PBE gives Ca3NbCAs2 in #187 an average volume per atom of 23.0 Å3/atom.
PBEsol predicts that InGa2AlO6 in R3 (+2.4% biaxial strain in the (0001) plane, other dimensions held) has an average nearest-neighbor distance of 1.972 Å, a minimum first-shell coordination distance d_min of O of 1.952 Å and a maximum first-shell O–neighbour separation r_max of 2.288 Å.
r2SCAN predicts that Sr2ZrSnO6 in P4/mmm (remark: doubtful: it includes the strain energy of another functional's geometry) has a formation energy from the elements of -3.01 eV/atom.
LDA gives the lead titanium tin oxide Pb2TiSnO6 in #87 ((110) plane strained biaxially by +0.5%) an average volume per atom of 12.5 Å3/atom.
LAK gives the barium strontium titanium oxide BaSr2Ti3O9 in #123 (+3% strain applied along the [110] axis) a direction-averaged hole mass mh (harmonic mean) of 1.220 mₑ.
MACE-MPA-0 (machine-learned potential) predicts that W5Co2MnNi2 intermetallic in #123 has a minimum optical phonon frequency ω_min at the Γ point (imaginary modes negative) of 55.16 cm-1.
PBEsol gives the zinc tin oxide ZnSnO2 in #6 (remark: doubtful) a mean clamped-ion dielectric constant of 7.308.
MACE-MPA-0 (machine-learned potential) gives CdHgSSe in #156 ((0001)-plane biaxial strain: +2%, cell clamped out of plane) a minimum optical phonon frequency ω_min at the Γ point (imaginary modes negative) of 32.76 cm-1.
MACE-MPA-0 (machine-learned potential) gives RhAl5 intermetallic in #38 a formation energy from the elements of -0.31 eV/atom.
SCAN gives cubic double perovskite ScPb2TaO6 (remark: doubtful: it includes the strain energy of another functional's geometry) a relative energy E_rel (reference: P4/mmm structure) of -24.08 meV per atom.
rVV10 predicts that the zirconium tin selenide ZrSn3Se8 in #164 (remark: doubtful: the gap is so narrow that the bands may be inverted) has an electron effective mass of 0.37 mₑ.
PET-OMat-S (machine-learned potential) gives the hafnium rhodium germanide HfRhGe in #189 an average volume per atom of 16.6 Å3/atom.